Ru2IrCo3 (space group Amm2), In substituting for Ru (site 1 of 2), 1 in 12 / BEEF-vdW / density of states within about 0.4 eV of the Fermi level: 1.358 states/eV per atom / spin polarisation near the Fermi level: 1.37 % / net spin moment of the cell: 21.23 μB / largest spin moment on one atom: 1.321 μB
Zr2Ti3Si4 (space group No. 14) / PBEsol / density of states within about 0.4 eV of the Fermi level: 0.614 states/eV per atom
Ge5Si2C (space group No. 35), neutral C vacancy, cell size N_atoms = 32 / r2SCAN+SOC (remark: doubtful: a label or description may not fit the structure that was computed) / density of states within about 0.4 eV of the Fermi level: 0.172 states/eV per atom
NbPt9Zn2 (space group No. 123), neutral Pt vacancy (site 3 of 4), cell size N_atoms = 24 / HSE06 / density of states within about 0.4 eV of the Fermi level: 0.504 states/eV per atom
LiTcF6 (space group Fm-3m), neutral Li-on-Tc antisite, 32-atom cell / PBEsol (remark: doubtful: the average over energy may be far from the value at the Fermi level itself, and can even change the other way) / density of states within about 0.4 eV of the Fermi level: 1.205 states/eV per atom
Mg2Sc2Au2AgZn (space group No. 115), neutral Mg vacancy, cell size N_atoms = 32 / HSE06 / density of states within about 0.4 eV of the Fermi level: 0.451 states/eV per atom
YIr3 (space group C2/m), neutral H interstitial, 36-atom cell / HISS / density of states within about 0.4 eV of the Fermi level: 0.556 states/eV per atom
Rh3CuAl2 (space group P4/mmm) / LDA / density of states within about 0.4 eV of the Fermi level: 0.600 states/eV per atom
Ni3AgCu2Al8 (space group Pm) / HSE06 / density of states within about 0.4 eV of the Fermi level: 0.289 states/eV per atom / energy of mixing from Ag2CuAl4 and Ni2CuAl4 in the R3m structure: 17.16 meV/atom
Pd9GaSn2 (space group P4/mmm) / AM05 / density of states within about 0.4 eV of the Fermi level: 0.628 states/eV per atom
Sc4Au2CuGa (space group No. 166) / r²SCAN / density of states within about 0.4 eV of the Fermi level: 0.671 states/eV per atom
NbWAlC (space group No. 164), neutral C vacancy (next to 6 W), cell size N_atoms = 32 / r²SCAN / density of states within about 0.4 eV of the Fermi level: 0.341 states/eV per atom
Nb5B2P (space group No. 69) / HSE06 / density of states within about 0.4 eV of the Fermi level: 0.204 states/eV per atom
V2Bi (space group No. 139) / optPBE-vdW / density of states within about 0.4 eV of the Fermi level: 0.793 states/eV per atom
ZrRu6P4 (space group No. 187), neutral Ru vacancy (11-fold site), cell size N_atoms = 33 / r²SCAN / density of states within about 0.4 eV of the Fermi level: 0.403 states/eV per atom
Pt3Cu5 (space group No. 65), Li dopant on a Cu site (site 1 of 3), 1 out of 20 / PBEsol / density of states within about 0.4 eV of the Fermi level: 0.711 states/eV per atom
RhPt2Pd8 (space group No. 12) / HSE06 / density of states within about 0.4 eV of the Fermi level: 1.169 states/eV per atom
AgAl6 (space group No. 166), Cd dopant on an Ag site, 1 out of 4 / r2SCAN+SOC / density of states within about 0.4 eV of the Fermi level: 0.324 states/eV per atom
L10 VIr, As dopant on a vanadium site, 1 out of 16 / SG4 / density of states within about 0.4 eV of the Fermi level: 0.969 states/eV per atom
Ta5Ga2C3 (space group No. 166), Li dopant on a Ga site, 1 out of 8 / r2SCAN+SOC / density of states within about 0.4 eV of the Fermi level: 0.301 states/eV per atom
TiPt6Sn (space group No. 123), neutral Ti vacancy, cell size N_atoms = 32 / HSE06 / density of states within about 0.4 eV of the Fermi level: 0.423 states/eV per atom
SrCa2Zn2Ga7 (space group R-3m) / HSE06 / density of states within about 0.4 eV of the Fermi level: 0.297 states/eV per atom / energy of mixing from SrCa2Zn9 and SrCa2Ga9 in the R-3m structure: -48.75 meV/atom
Ba2CoMoO6 (space group No. 225), W dopant on a Mo site, 1 out of 4 / MS1 / density of states within about 0.4 eV of the Fermi level: 0.156 states/eV per atom / spin polarisation near the Fermi level: 80.16 % / net spin moment of the cell: 4 μB / largest spin moment on one atom: 1.319 μB
ordered ScSe0.5S0.5 (space group No. 194), P dopant on a Se site, 1 out of 8 / PBEsol / density of states within about 0.4 eV of the Fermi level: 0.362 states/eV per atom
Co3AsO8 (space group R-3m) / HSE06 (remark: doubtful: the run may have ended in a false, metastable or unconverged electronic or spin state) / density of states within about 0.4 eV of the Fermi level: 0.129 states/eV per atom / spin polarisation near the Fermi level: -98.92 % / largest spin moment on one atom: 0.399 μB
ScMnNi4 (space group No. 216) / OFR2 / density of states within about 0.4 eV of the Fermi level: 0.835 states/eV per atom / spin polarisation near the Fermi level: -35.57 % / largest spin moment on one atom: 3.872 μB
hcp ruthenium, substitutional Be atom, 1 out of 36 / N12 / density of states within about 0.4 eV of the Fermi level: 0.870 states/eV per atom
PdCu4Sb (space group F-43m), neutral Pd-on-Sb antisite, 24-atom cell / HISS / density of states within about 0.4 eV of the Fermi level: 0.286 states/eV per atom
Ti2Cr2GaS8 (space group Imm2), P substituting for S (next to 2 Cr, 1 Ga and 1 Ti), 1 in 16 / r²SCAN / density of states within about 0.4 eV of the Fermi level: 0.173 states/eV per atom / spin polarisation near the Fermi level: 28.90 % / net spin moment of the cell: 12.74 μB / largest spin moment on one atom: 2.798 μB
L12 FePd3 / WC / density of states within about 0.4 eV of the Fermi level: 1.020 states/eV per atom / spin polarisation near the Fermi level: -51.17 % / largest spin moment on one atom: 3.258 μB; vs experiment: ordered moment = 2.7 μB (Cu3Au type, for Fe)
TaWS4 (space group No. 59) / optB88-vdW / density of states within about 0.4 eV of the Fermi level: 0.459 states/eV per atom
Sr5Ga2Bi (space group No. 140), Sn dopant on a Ga site (site 2 of 2), Sn doping level: 25% / LDA / density of states within about 0.4 eV of the Fermi level: 0.731 states/eV per atom